LDA predicts that the (010) surface of Pb3SSe2 [C2/c] (19.2 Å film) has an electron affinity of 4.66 eV.
PBEsol gives a SnTe3(100) slab [P4/nmm] (slab thickness = 6.6 Å) a γ_surf of 0.33 J/m2.
AM05 predicts that an O_i^0 center in Sn2Ge3 [Cm] (30-atom supercell) has a density of states N(E) averaged over approximately EF ± 0.4 eV of 0.090 states/eV per atom.
r2SCAN gives the (100) surface of LaCoGe3 [I4mm] (8.6 Å film) a density of states N(E) averaged over approximately EF ± 0.2 eV of 0.559 states/eV per atom.
vdW-DF-cx gives Sc3Ir2Ga4 [C2/m] (remark: doubtful: it includes the strain energy of another functional's geometry) an E_form of -0.81 eV/atom.
r2SCAN+rVV10 predicts that a Zn_Co center in Ba2CoPtO6 [Fm-3m] (1 out of 4) (remark: not the ground state) has a density of states N(E) averaged over approximately EF ± 0.4 eV of 0.432 states/eV per atom, a spin polarization P close to the Fermi level of -80.72 %, a net spin magnetization integrated over the cell of 17 μB and a largest single-site spin moment (m_max) of 2.950 μB.
PBEsol predicts that a KHBr2(11-20) slab [P63/mmc] (slab thickness = 7.7 Å) has a γ_surf of 0.11 J/m2.
HSE06 gives a Cd3S2Te(10-10) slab [P63mc] (slab thickness = 11.1 Å) an electron affinity of 4.06 eV.
HSE06 gives SrPbHf2O6 [Cm] an average bond length from Pb to its 6 closest atoms of 2.510 angstrom and an average bond length from Sr to its 6 closest atoms of 2.505 angstrom.
r2SCAN+D3(BJ) gives a NaLiZnO2(100) slab [C2/m] (slab thickness = 10.5 Å) an ionization potential of 4.10 eV.
r2SCAN predicts that a W2Cr(001) slab [Cmcm] (slab thickness = 4.3 Å) has an E_vac − EF of 4.64 eV.
PET-MAD-S 1.6 (machine-learned potential) predicts that PdAuCuSn4 [P2/m] has an E_form of -0.16 eV/atom.